Formula  Symmetry  Theory  V/N [Å3/atom]
Cs2SnBrCl3I2  Cm  r2SCAN  38.1